With DFT-HSE06, we obtain for orthorhombic AgCuAlIn3 (No. 24) a computed E_g of 0.0 eV.